DFT results

We ran a model fitted to full electron-phonon transport (PBEsol, on bands fitted to HSE06's, with spin-orbit coupling) on palladium(IV) oxide (PdO$_2$) (Pnnm) and found that its p-type PF_max (averaged over directions, model fitted to full electron-phonon matrix elements) is 65 μW/(cm K²).
When InAl$_2$Sb$_3$ (Cc) is calculated with a model fitted to full electron-phonon transport (PBEsol, on bands fitted to HSE06's, with spin-orbit coupling), the p-type PF_max (averaged over directions, model fitted to full electron-phonon matrix elements) is 26 μW/(cm K²).
We ran a model fitted to full electron-phonon transport (PBEsol, on bands fitted to HSE06's) on boron nitride (BN) (P6$_3$/mmc) (carriers: holes) and found that its p-type PF_max (averaged over directions, model fitted to full electron-phonon matrix elements) is 240 μW/(cm K²).
When TlLaSe$_2$ (R-3m) (carriers: holes) is calculated with a model fitted to full electron-phonon transport (PBEsol, on bands fitted to HSE06's), the p-type PF_max (averaged over directions, model fitted to full electron-phonon matrix elements) is 3.4 μW/(cm K²).
When Bi2O2Se (I4/mmm) is calculated with a model fitted to full electron-phonon transport (PBEsol, on bands fitted to HSE06's, with spin-orbit coupling), the p-type PF_max (averaged over directions, model fitted to full electron-phonon matrix elements) is 15 μW/(cm K²).